Formula & Space group & System & Theory & Result \\
\hline
SnHfO4 (010) surface & No. 38 & - & r2SCAN meta-GGA & surface energy 1.24 J/m2 \\
Nb13N16 & No. 223 & - & r²SCAN, with faces that a learned potential relaxed and DFT didn't & formation energy of a 5 nm nanoparticle from MLIP-relaxed slabs (no DFT relaxation) -1.025 eV/atom \\
Nb3YO6 & No. 193 & - & r2SCAN meta-GGA & formation enthalpy -2.99 eV/atom \\
beta-VAg3O4 & - & - & HSE06 hybrid DFT & calculated direct band gap 2.32 eV; calculated electronic band gap E_g with SOC included 1.95 eV \\
La2O2(O2) & C2/m & - & HSE06 hybrid DFT & calculated electronic band gap 5.29 eV \\
GaAsO3 (0001) surface & No. 182 & - & r²SCAN+rVV10 & surface energy 0.13 J/m2 \\
RbB4CN3 & No. 63 & - & HSE06 hybrid DFT & calculated direct band gap 2.29 eV; calculated electronic band gap E_g with SOC included 2.29 eV \\
KBaAlTe3 & Pnma & Be on Al's site & derived from HSE06, and from the study of a defect (r²SCAN+rVV10, against HSE06's band edges, with one trapped carrier's self-interaction removed) & ΔE between dopant acceptor level E_A and nearest band edge 0.63 eV \\